First-principles data

crystal	space group	case	method	remark	ionization energy [eV]
SrTa<sub>2</sub>O<sub>6</sub>(010) slab	C2/m, no. 12	film thickness 3.9 Å	DFT-PBEsol	-	7.11
Hf<sub>5</sub>S<sub>8</sub>Se<sub>2</sub>	C2/m, no. 12	nanosheet, 2 layers thick	HISS	-	7.08
Gd<sub>3</sub>CuO<sub>6</sub>(110) slab	P-1, no. 2	film thickness 8.8 Å	DFT-PBEsol	-	5.50
BaZnTiSe<sub>4</sub>(100) slab	P4/nbm, no. 125	film thickness 4.1 Å	DFT-HSE06	-	6.06
IrInO4	I41md	(110) surface, 4.6 Å film	optB88-vdW	-	6.52
Cd<sub>5</sub>S<sub>2</sub>Se<sub>3</sub>(100) slab	C2, no. 5	film thickness 14.2 Å	DFT (LDA)	-	5.74
CaPtH4	Immm	(001) surface, 10.2 Å film	DFT-HSE06	-	6.82
alpha-LiN<sub>3</sub>(010) slab	-	film thickness 11.5 Å	PBEsol+D3(BJ)	-	5.77
Cu<sub>2</sub>CdGeSe<sub>4</sub>(010) slab	Pmn2<sub>1</sub>, no. 31	film thickness 13.7 Å	DFT-HSE06	-	5.51
Cs2TlSb	Imm2	(100) surface, 9.2 Å film	DFT-r2SCAN	-	1.88
SrCF(010) slab	C2/m, no. 12	film thickness 6.1 Å	DFT-PBEsol	-	4.36
Na<sub>2</sub>PtS<sub>2</sub>(010) slab	Immm, no. 71	film thickness 9.9 Å	r²SCAN+D3(BJ)-ATM	-	4.90
InGa<sub>3</sub>N<sub>2</sub>As<sub>2</sub>(010) slab	Cm, no. 8	film thickness 7.2 Å	DFT-HSE06	-	5.20
Cs<sub>2</sub>RbMnO<sub>4</sub>(100) slab	Imm2, no. 44	film thickness 9.4 Å	DFT-HSE06	-	4.41
WSSe	Pm	sheet, 1 layer	r²SCAN+D3(BJ)	-	5.57
LaBiO<sub>4</sub>(001) slab	C2/c, no. 15	film thickness 6.2 Å	DFT-r2SCAN	-	5.68
Cu2SnCl6	-	sheet	MS-B86bl	-	5.74
In<sub>4</sub>GaN<sub>5</sub>(100) slab	Imm2, no. 44	film thickness 5.2 Å	r²SCAN+SOC	-	5.24
H<sub>3</sub>OBr	R3m, no. 160	nanosheet, 3 layers thick	r²SCAN+rVV10	doubtful	7.91
wolframite InNbO<sub>4</sub>(010) slab	-	film thickness 17.4 Å	SCAN+rVV10	-	7.28
Cd3Zn2SSe4	R3m	(11-20) surface, 8.3 Å film	DFT-r2SCAN	-	6.04
CrSnO4	I-4m2	(100) surface, 5.7 Å film	r²SCAN+rVV10	-	5.46
Te<sub>2</sub>As<sub>2</sub>Se	-	nanosheet	DFT-r2SCAN	-	5.05
Fr<sub>2</sub>Se<sub>3</sub>(110) slab	Cmc2<sub>1</sub>, no. 36	film thickness 13.0 Å	DFT-PBEsol	-	3.74